ordered Ga₀.₈Al₀.₂Sb (space group Imm2, No. 44) by r²SCAN+rVV10 → shear modulus 34 GPa, Young's modulus 85 GPa
Cr-Ir compound Cr₃Ir₇ (space group Amm2, No. 38) by r2SCAN meta-GGA → shear modulus 171 GPa, Young's modulus 425 GPa
Zr-W compound ZrW₇ (space group P4/mmm, No. 123) by r2SCAN meta-GGA → shear modulus 124 GPa, Young's modulus 324 GPa
Th-Al compound ThAl₃ (space group P6₃/mmc, No. 194) by r2SCAN meta-GGA → shear modulus 46 GPa, Young's modulus 117 GPa
skutterudite Sn₃Ir₂S₃ (space group R-3, No. 148) by r2SCAN meta-GGA → shear modulus 67 GPa, Young's modulus 168 GPa
Ho-Fe-Al compound Ho₂Fe₃Al (space group R-3m, No. 166) by r2SCAN meta-GGA → shear modulus 57 GPa, Young's modulus 141 GPa
1T-GeS2 (space group P-3m1) by r²SCAN+rVV10 → shear modulus 28 GPa, Young's modulus 68 GPa; vs measured: GeS2 (amorphous): shear modulus = 6.06 GPa (glass, listed for glass transition range), Young's modulus = 20 GPa
Sc₂GeTe (space group R-3m, No. 166) by r2SCAN meta-GGA → shear modulus 45 GPa, Young's modulus 113 GPa